LDA on r2SCAN+rVV10 geometries predicts that a free-standing (010) film of 6 cation layers cut from polar orthorhombic (Pca21) HfO2 (polar axis c, 2×1 cell, bare) (remark: not checked against measurements) has a γ_surf (mean of both faces) of 2.04 J m-2, a ΔE_tot w.r.t. the bulk P21/c phase of 605.7 meV per cation, an energy of the parent bulk crystal relative to the bulk monoclinic (P21/c) phase of 48.6 meV per cation and a magnitude of the vacuum-level step across the film of 0.03 eV.
r2SCAN with a full core hole predicts that an O atom (neighbours Ga at 1.88 Å (which has 4 O), Zn at 2.02 Å (4 O), Zn at 2.03 Å (5 O), Zn at 2.05 Å (4 O)) in amorphous In-Ga-Zn oxide (In:Ga:Zn = 1:3:6) (defect-free, quenched sample 2, 1 eV broadening, energy scale calibrated to ZnO's measured peak) (remark: not checked against measurements; a learned potential made the glass) has an O K-edge XAS peak cross-section (1st of 3 peaks) of 1.09 Mb, a maximum cross-section σ_max of O K-edge absorption peak 2 of 3 of 1.11 Mb and a σ_abs at the 3rd of 3 O K-edge peaks of 0.56 Mb.
r2SCAN-D4//ωB97X-D3(BJ) predicts that the gas-phase DI process e⁻ + TiCl(OH) → 2e⁻ + TiCl⁺ + OH (remark: not checked against measurements) has a thermochemical threshold at 0 K of 12.35 eV.
r2SCAN+rVV10 predicts that monoclinic (P21/c) HfO2 with Ba on 3.12% of the cation sites and compensating vacancies on 1.56% of the O sites (clamped to the polar phase's (001) plane at -3% biaxial strain, in its own lowest orientation, one quasi-random Hf31BaO63 cell) has an average Bader charge per Ba atom of 1.52 e, an average Bader charge per Hf atom of 2.71 e and an average Bader charge per O atom of -1.35 e.
r2SCAN-D4//ωB97X-D3(BJ) predicts that the gas-phase dissociative electron attachment e⁻ + TiBr3 → TiBr2⁻ + Br (remark: not checked against measurements; a ground state's spin is unsure) has a thermochemical threshold at 0 K of 2.48 eV.
RPBE predicts that B at the Σ7 (321)[-111] symmetric tilt grain boundary in bcc W (one solute atom per 0.94 nm²) (remark: only its sign in r2SCAN was checked against measurements) has a Rice-Wang strengthening energy per solute atom (positive = strengthening, negative = embrittling), solute in its most stable site on either fracture surface of 0.77 eV.
rev-vdW-DF2 gives the reaction SiHCl2* → SiHCl* + Cl* on Mo(321) (remark: not checked against measurements) a ΔE of reaction with adsorbates at infinite separation of -1.05 eV.
B2GP-PLYP-D3(BJ)//ωB97X-D3(BJ) gives gaseous IrH⁺ (quartet, cation of: iridium monohydride) (remark: the doublet is spin-contaminated, so the true gap may differ much) an electronic energy of the doublet relative to the quartet of 0.44 eV.
r2SCAN ΔSCF on r2SCAN+rVV10 geometries predicts that a C atom (in a molecule with no bond to the surface; bonded to 3 H and O) of intact adsorbed MeOH on α-cristobalite SiO2(101) with 4.9 single silanols per nm² (coverage 0.61 per nm²) (remark: not checked against measurements) has a shift in carbon 1s binding energy from that of C bonded to 3 H and O in methanol vapor of 0.20 eV, an initial-state part of the C 1s shift (relative to C bonded to 3 H and O in gaseous MeOH) of 0.97 eV and a final-state (screening) part of the C 1s shift (relative to C bonded to 3 H and O in gaseous MeOH) of -0.77 eV.
HSE06 on r2SCAN geometries predicts that an O atom (bonded to 2 In and 1 Ga; 2.57 Å from the defect) at an O vacancy holding one H (charge -1; as H on metal; the missing O was bonded to 1 In and 2 Ga; nearest metals Ga at 1.6 Å, In at 1.6 Å, Ga at 2.2 Å, In at 3.1 Å and Ga at 3.6 Å) in InGaZnO4 quenched into the amorphous state at 3 K ps⁻¹ (remark: such values missed their lab check; a learned potential made the glass; metals trap two of the electrons, and in HSE06 such forms are almost never as stable as charge +1) has a ¹⁷O quadrupole coupling constant (C_Q) of 5.85 MHz.
rev-vdW-DF2 gives Ir-substituted NiAl(110) (one Al replaced in the terminating Al/Ni plane) (remark: this method missed its lab check on pure metals) an Ir_Al defect formation energy with chemical potentials from solid Ir and solid Al of 1.74 eV and an E_seg (vs. equivalent site 4.2 Å deep, negative when this site is preferred) of 0.37 eV.
rev-vdW-DF2//r2SCAN+rVV10 gives the reaction N(surface) + H2O(g) + 1/2 H2(g) → O(surface) + NH3(g) on initially bare cubic TaN(100), after replacing 2.6 N per nm² by O (0.77 nm² cell) (remark: not checked against measurements; a rebuilt layer, which a real surface needn't reach; r2SCAN+rVV10's magnetism here may be an artefact; the starting surface has a lower form) a coverage-averaged reaction energy, 0 → this coverage of -0.97 eV and a mean energy of reaction for raising the coverage from 1.3 per nm² to this value of -1.09 eV.
r2SCAN+rVV10 with PBEsol's Born charges and ε∞ predicts that SrTiO3 (perovskite) ((111) film at +3% biaxial strain, space group Cc, pseudocubic axes a ≤ b ≤ c, single domain at 0 K and fixed strain) (remark: this method missed its lab check; the cell is polar, so this may be a frozen ferroelectric's response; omits the quantum motion that keeps real SrTiO3 non-polar) has an out-of-plane differential permittivity averaged over fields from −1 to +1 MV/cm of 64.9, an out-of-plane induced polarization at 1 MV/cm (stiffer sense) of 5.47 μC cm⁻² and an out-of-plane energy storage density at 1 MV/cm (stiffer polarity) of 2.73 J/cm³.
ωB97M-V with measured sublimation enthalpies and rev-vdW-DF2's formation energy of the solid gives the reaction Ta(N(CH3)2)5(g) + 3 Al(C2H5)3(g) → Al3Ta(s) + 5 CH3NCH2(g) + 9/2 C2H4(g) + 9/2 C2H6(g) + 5/2 H2(g) (remark: this method missed its lab check) a 298 K reaction enthalpy of 5.78 eV.
ωB97M-V//ωB97X-D3(BJ) gives the gas-phase reaction MoCp2 + Si(NH2)4 → MoH(NHSi(NH2)3)Cp2 (second reactant: a molecular model of an amino group; surface modeled: silicon nitride) (remark: not checked against measurements) a 298 K activation enthalpy for the singlet channel measured from the separated-reactant asymptote of 64.5 kJ mol⁻¹.
r2SCAN+rVV10//rev-vdW-DF2 gives CHNH2 on F-precovered Ir(111) (9.7 F/nm²) (1.03 nm² cell) (remark: the same calculation in rev-vdW-DF2 missed its lab check on clean surfaces) a formation energy relative to CH4(g), NH3(g) and H2(g) of -0.95 eV and a change in adsorbate binding energy from the clean surface (positive = weakened, negative = strengthened) of -1.14 eV.
transition-state theory with Eckart tunneling on ωB97M-V//ωB97X-D3(BJ) predicts that the vapor-phase ligand metathesis of TaBr5 with SiH2Cl2 giving TaHBr4 and SiHBrCl2 (remark: not checked against measurements) has a log10 of the fraction of collisions leading to reaction at 100 °C (high-pressure limit) of -15.1, a log10 of the fraction of collisions leading to reaction at 200 °C (high-pressure limit) of -13.2, a log10 of the fraction of collisions leading to reaction at 300 °C (high-pressure limit) of -11.9 and a log10 of the fraction of collisions leading to reaction at 400 °C (high-pressure limit) of -11.0.
rev-vdW-DF2//r2SCAN+rVV10 predicts that the etch step *RuCl2 + *Cl → RuCl3(g) (the Ru is an adatom, and takes Cl from the terrace) on Ru(0001) with 4.0×10¹⁴ Cl/cm² on its terrace (1.01 nm² cell) (remark: not checked against measurements; a structure isn't fully relaxed) has an energy of reaction forming the adsorbed product, lowest-energy structure found of 1.02 eV.
HSE06 ΔSCF predicts that a Zn atom (bonded to 3 O at 1.97 to 2.09 Å and 1 C at 2.04 Å; bonded to the added C; 3.8 Å into the amorphous InGaZn4O7 from the interface) at C on O's site with added H (charge 0; spin moment 1 μB; 1.4 Å into the amorphous InGaZn4O7 from the interface) in a stack of bilayer of a-Al2O3 on top of a-InGaZn4O7 (remark: atoms' shifts narrowly missed their lab check; one small model of the interface; the mean of any spin-split line; includes a wider rearrangement of the stack; a lower structure may be missing) has a change in the same atom's Zn 2p binding energy on introducing the defect of 0.09 eV.
ωB97M-V//ωB97X-D3(BJ) predicts that the gas-phase dissociation InMe3(NH3)⁻ (in loosely held pieces) → InMe3⁻ + NH3 (remark: not checked against measurements; the ion is at best metastable; a dipole-bound anion wouldn't show in this basis) has a reaction energy for dissociation at 0 K of 0.19 eV.
HSE06 + transition-state theory with a kT/h prefactor predicts that an As dangling bond (backed by one Al, one Ga and one In) near the interface of Al2O3 on As-terminated In0.5Ga0.5As(001) (1.1 Å into the In0.5Ga0.5As from interface 1, the upper As-terminated (001) face of In0.5Ga0.5As against Al2O3, total charge 0, reaction: As• + H2 → As-H + H) (remark: one path at one site in one model; the released atom ends up bonded, not free; more than one step, with one saddle converged; not checked against measurements) has a log10 of the ZPE-corrected forward rate constant in s⁻¹ at 125 °C of 4.6, a log10 of the ZPE-corrected forward rate constant in s⁻¹ at 400 °C of 8.2, a decadic logarithm of the ZPVE-corrected rate constant of the reverse reaction in s⁻¹ at 125 °C of 0.8 and a decadic logarithm of the ZPVE-corrected rate constant of the reverse reaction in s⁻¹ at 400 °C of 6.0.
PW6B95-D3(BJ)//ωB97X-D3(BJ) predicts that the gas-phase oxidative addition Ru(C2H5)Cp(CO) + Si2H6 → Ru(C2H5)(SiH3)2Cp(CO) (remark: the same calculation in ωB97M-V missed its lab check on activation energies) has a 298 K activation enthalpy for the singlet channel measured from the separated-reactant asymptote of 38.9 kJ mol⁻¹.
r2SCAN+rVV10 predicts that cation-deficient rocksalt Al0.67Sc0.33N with 6.25% Si and 2.08% compensating vacancies on the cation sublattice (stress-free, one quasi-random Al28Sc16Si3N48 cell) (remark: not checked against measurements) has an a lattice parameter of 4.205 Å.
HSE06 + one-dimensional multiphonon theory predicts that a substitutional titanium impurity at the silicon site in beta-Si3N4 (net spin 1 μB at charge -1 and 2 μB at charge -2) (remark: other routes probably dominate; depends on where the coupling is taken; such values missed their lab check badly, and real capture can be far faster) has a direct multiphonon electron capture cross-section at room temperature, charge state -1 of 1e-20 cm², a direct multiphonon electron capture cross-section at 150 K, charge state -1 of 1.5e-21 cm², a direct multiphonon electron capture cross-section at 450 K, charge state -1 of 2.5e-20 cm², a direct multiphonon rate coefficient for electron capture at room temperature into the defect with initial charge q = -1 of 1.4e-13 cm³/s and a local Arrhenius activation energy of the electron-capture cross-section σn at about 300 K, trap charge -1 before capture of 0.06 eV.
transition-state theory on optB88-vdW//r2SCAN+rVV10 predicts that the reaction O-H* + Hf(NMe2)4 → O-Hf(NMe2)3* + HNMe2 (Hf(NMe2)4 = tetrakis(dimethylamido)hafnium) at a full inhibitor layer of (dimethylamino)trimethylsilane (bound by SiMe3(NMe2) + H* → SiC3H9* + C2H7N; 3.9 per nm²) on amorphous Ta2O5 with 4.7 OH per nm² (1.27 nm² cell, gas at 10 Pa) (remark: not checked against measurements; from a constrained structure, not a true saddle; one patch of a glass that a learned potential made; the final products' energy is unknown; the slab has a lower form; with estimated vibrations) has a log10 of the net rate per site in s⁻¹ at 150 °C, ignoring competing reactions of -64.1, a log10 of the net rate per site in s⁻¹ at 250 °C, ignoring competing reactions of -53.1 and a log10 of the net rate per site in s⁻¹ at 350 °C, ignoring competing reactions of -45.7.
HSE06 ΔSCF on r2SCAN+rVV10 geometries predicts that a Cl atom (bonded to Al of the surface) of reacted TiCl4 (split into Cl3Ti (on Al and O) and Cl (on Al)) on clean a-Al2O3 slab (coverage 0.90 per nm²) (remark: not checked against measurements; one small patch, and a learned potential made the glass; other products may be lower) has a Cl 2p3/2 binding energy shift relative to Cl bonded to Ti in gas-phase TiCl4 of -1.83 eV.
LAK predicts that orthorhombic PtSn4 in Ccce (r2SCAN structure, axes c < a < b) has a mean Fermi velocity vF of 7.01 ×10⁵ m/s.
harmonic transition-state theory on rev-vdW-DF2 predicts that I atom transfer from adsorbed SiI2OCH(CH3)2 to the Si-terminated C54-TiSi2(111) surface, leaving SiIOCH(CH3)2* (remark: this method missed its lab check on barriers) has a log10(k1/s⁻¹), forward step, T = 200 °C of 11.2, a log10(k1/s⁻¹), forward step, T = 300 °C of 11.5, a log10(k1/s⁻¹), forward step, T = 400 °C of 11.7 and a common logarithm of the rate constant of the back reaction in s⁻¹ per site, at 300 °C and unit coverages of 10.5.
r2SCAN on r2SCAN+rVV10 geometries predicts that one H2 molecule in amorphous ZrO2 (at one cell's bottleneck, in a ring of 4 Zr and 4 O atoms, centred 1.55 Å from the nearest atom of the undisturbed glass, closest contact H to O 1.33 Å) (remark: not checked against measurements; a learned potential made the glass; for the intact gas, which may also react with the glass) has an overall permeation barrier along the optimal minimum-energy path (MEP) through the glass, referenced to the isolated gas species of 1.77 eV and a diffusion barrier (highest point on the lowest-barrier path through the glass, relative to the lowest-energy site) of 1.60 eV.
rev-vdW-DF2//r2SCAN+rVV10 gives the etch step Cl(g) → Cl (on its neighbour Si), with none of the surface's bonds parted (the first reaction of Cl• near the Si-Si back bond of (*Si)2SiCl2; once the site has reacted with 1 HCl) on (2×1)-reconstructed Si(100) carrying one H on every dimer atom (1.18 nm² cell) (remark: not checked against measurements; a structure isn't fully relaxed; its electronic state is in doubt; without the halogen atom's spin-orbit coupling) a reaction energy from the separated reactants to the product of -1.61 eV.
r2SCAN+rVV10 gives the reaction In* + CH3SH(g) → In(SCH3)* + H* (on O) at a top In atom (originally bonded to 5 O) on (111)-oriented bixbyite In2O3 with a clean surface (1.78 nm² cell) (remark: not checked against measurements; a state may be metastable) an energy of reaction for ligand uptake of -1.08 eV.
HSE06 on r2SCAN+rVV10 geometries predicts that W-doped 180° (100) domain wall (W on the Hf site) in the polar orthorhombic Pca2_1 phase of Hf0.5Zr0.5O2 (with the tetragonal pattern reversed and the polar layers in register, cations ordered in planes that alternate along c, charge +2, defect at (0, 0, 0) of the non-polar parent's cell, one defect per 51 Å² of wall, wall moving with oxygen crossing the cation plane) (remark: not checked against measurements; uncorrected for its images' field, which can attract the wall) has an easier-direction activation barrier for a domain-wall step across the defect of 0.222 eV, a barrier to the wall stepping through the defect in the less favourable direction of 0.308 eV, a maximum cumulative energy rise as the domain wall passes the defect, easier direction of 0.286 eV and an overall barrier to wall passage through the defect, higher-barrier direction of 0.308 eV.